First-principles data

Q: What does harmonic transition-state theory on r²SCAN+rVV10//rev-vdW-DF2 give for dissociation of adsorbed Ru(acac)2(CO)₂ into Ru(acac)(CO)₂* and acac* on ruthenium(0001) bearing a NH precoverage of 3.8 nm⁻² (1.59 nm² cell, acac: acetylacetonate) (remark: the same calculation in rev-vdW-DF2 missed its lab check on clean surfaces' barriers; any barrier to entering the layer is left out; DFT didn't follow the whole path; may be too fast, as any rise to the separated fragments isn't counted)?
A: The log₁₀ of the reaction probability per gas-surface collision at 300 °C, without blocking by the layer is 0.0.

Task: estimate the r²SCAN+rVV10 result for non-polar orthorhombic (Pbcn) HfO2 with Al on 6.25% of the cation sites and Nb on 6.25% of the cation sites (clamped to the polar phase's (001) plane at -2% biaxial strain, in its own lowest orientation, one quasi-random Hf28Al2Nb2O64 cell).
Answer: mean atomic charge of Al from Bader analysis 2.60 e, mean atomic charge of Hf from Bader analysis 2.73 e, mean atomic charge of Nb from Bader analysis 2.90 e and mean atomic charge of O from Bader analysis -1.37 e